First-principles data

* orthorhombic Ba2Fe4CP3 (Amm2): DFT (r2SCAN) bare plasma frequency ωpl 1.45 eV, root-mean-square Fermi velocity 2.10 ×10⁵ m/s, interconnect figure of merit ρλ 53.4 ×10⁻¹⁶ Ω m², lowest Drude plasma frequency 0.92 eV, largest principal plasma frequency 2.10 eV, product of resistivity and electron mean free path along the most favourable axis 26.2 ×10⁻¹⁶ Ω m²
* URhAl (P-62m): DFT (r2SCAN) bare plasma frequency ωpl 1.30 eV, root-mean-square Fermi velocity 1.19 ×10⁵ m/s, interconnect figure of merit ρλ 40.1 ×10⁻¹⁶ Ω m², lowest Drude plasma frequency 1.10 eV, largest principal plasma frequency 1.38 eV, product of resistivity and electron mean free path along the most favourable axis 37.1 ×10⁻¹⁶ Ω m²
* tetragonal Ca5Ag4Sn (P4/mmm): DFT (r2SCAN) bare plasma frequency ωpl 5.32 eV, root-mean-square Fermi velocity 6.64 ×10⁵ m/s, interconnect figure of merit ρλ 12.8 ×10⁻¹⁶ Ω m², lowest Drude plasma frequency 3.63 eV, largest principal plasma frequency 5.99 eV, product of resistivity and electron mean free path along the most favourable axis 10.1 ×10⁻¹⁶ Ω m²
* cubic BaGa12Ge4 (Im-3): DFT (r2SCAN) bare plasma frequency ωpl 3.34 eV, root-mean-square Fermi velocity 5.30 ×10⁵ m/s, interconnect figure of merit ρλ 24.5 ×10⁻¹⁶ Ω m²
* tetragonal Rb2AmTa2O7 (I4/mmm): DFT (r2SCAN) bare plasma frequency ωpl 0.72 eV, root-mean-square Fermi velocity 1.10 ×10⁵ m/s, interconnect figure of merit ρλ 148 ×10⁻¹⁶ Ω m², lowest Drude plasma frequency 0.01 eV, largest principal plasma frequency 0.89 eV, product of resistivity and electron mean free path along the most favourable axis 98.5 ×10⁻¹⁶ Ω m²
* rhombohedral BaNiPdGa (R3m): DFT (r2SCAN) bare plasma frequency ωpl 4.24 eV, root-mean-square Fermi velocity 5.17 ×10⁵ m/s, interconnect figure of merit ρλ 15.6 ×10⁻¹⁶ Ω m², lowest Drude plasma frequency 1.96 eV, largest principal plasma frequency 5.01 eV, product of resistivity and electron mean free path along the most favourable axis 11.5 ×10⁻¹⁶ Ω m²
* orthorhombic Zr2Ni3As3 (Pnma): DFT (r2SCAN) bare plasma frequency ωpl 2.25 eV, root-mean-square Fermi velocity 2.43 ×10⁵ m/s, interconnect figure of merit ρλ 25.5 ×10⁻¹⁶ Ω m², lowest Drude plasma frequency 2.10 eV, largest principal plasma frequency 2.49 eV, product of resistivity and electron mean free path along the most favourable axis 21.1 ×10⁻¹⁶ Ω m²
* monoclinic Ge3Se4 (C2/m): DFT (r2SCAN) bare plasma frequency ωpl 3.26 eV, root-mean-square Fermi velocity 5.36 ×10⁵ m/s, interconnect figure of merit ρλ 26.0 ×10⁻¹⁶ Ω m², lowest Drude plasma frequency 3.01 eV, largest principal plasma frequency 3.59 eV, product of resistivity and electron mean free path along the most favourable axis 22.4 ×10⁻¹⁶ Ω m²
* Ce2Ir2Pb (P4/mbm): DFT (r2SCAN) bare plasma frequency ωpl 2.80 eV, root-mean-square Fermi velocity 2.80 ×10⁵ m/s, interconnect figure of merit ρλ 18.6 ×10⁻¹⁶ Ω m², lowest Drude plasma frequency 2.62 eV, largest principal plasma frequency 3.13 eV, product of resistivity and electron mean free path along the most favourable axis 16.6 ×10⁻¹⁶ Ω m²
* monoclinic LiTi2O4 (P2/m): r²SCAN+U bare plasma frequency ωpl 0.72 eV, root-mean-square Fermi velocity 1.90 ×10⁵ m/s, interconnect figure of merit ρλ 192 ×10⁻¹⁶ Ω m², lowest Drude plasma frequency 0.47 eV, largest principal plasma frequency 0.95 eV, product of resistivity and electron mean free path along the most favourable axis 118 ×10⁻¹⁶ Ω m²
* monoclinic Pb2U3Se8 (C2/m): r²SCAN+rVV10 bare plasma frequency ωpl 0.63 eV, root-mean-square Fermi velocity 1.18 ×10⁵ m/s, interconnect figure of merit ρλ 174 ×10⁻¹⁶ Ω m², lowest Drude plasma frequency 0.12 eV, largest principal plasma frequency 0.97 eV, product of resistivity and electron mean free path along the most favourable axis 90.9 ×10⁻¹⁶ Ω m²
* V6W5Mo (Immm): DFT (r2SCAN) bare plasma frequency ωpl 7.15 eV, root-mean-square Fermi velocity 5.73 ×10⁵ m/s, interconnect figure of merit ρλ 6.40 ×10⁻¹⁶ Ω m², lowest Drude plasma frequency 6.91 eV, largest principal plasma frequency 7.61 eV, product of resistivity and electron mean free path along the most favourable axis 5.81 ×10⁻¹⁶ Ω m²
* orthorhombic Rh6Ga5Sn (Cmmm): DFT (r2SCAN) bare plasma frequency ωpl 5.52 eV, root-mean-square Fermi velocity 7.33 ×10⁵ m/s, interconnect figure of merit ρλ 12.8 ×10⁻¹⁶ Ω m², lowest Drude plasma frequency 4.72 eV, largest principal plasma frequency 6.78 eV, product of resistivity and electron mean free path along the most favourable axis 8.20 ×10⁻¹⁶ Ω m²
* tetragonal Sr2Ir3PtSn4 (P-4m2): DFT (r2SCAN) bare plasma frequency ωpl 3.21 eV, root-mean-square Fermi velocity 3.59 ×10⁵ m/s, interconnect figure of merit ρλ 19.0 ×10⁻¹⁶ Ω m², lowest Drude plasma frequency 1.98 eV, largest principal plasma frequency 3.67 eV, product of resistivity and electron mean free path along the most favourable axis 14.8 ×10⁻¹⁶ Ω m²
* orthorhombic TaWB (Cmcm): DFT (r2SCAN) bare plasma frequency ωpl 4.64 eV, root-mean-square Fermi velocity 6.06 ×10⁵ m/s, interconnect figure of merit ρλ 15.5 ×10⁻¹⁶ Ω m², lowest Drude plasma frequency 4.49 eV, largest principal plasma frequency 4.76 eV, product of resistivity and electron mean free path along the most favourable axis 14.6 ×10⁻¹⁶ Ω m²
* orthorhombic Ag5Ge (Cmmm): DFT (r2SCAN) bare plasma frequency ωpl 6.76 eV, root-mean-square Fermi velocity 10.2 ×10⁵ m/s, interconnect figure of merit ρλ 11.3 ×10⁻¹⁶ Ω m², lowest Drude plasma frequency 6.43 eV, largest principal plasma frequency 7.21 eV, product of resistivity and electron mean free path along the most favourable axis 10.2 ×10⁻¹⁶ Ω m²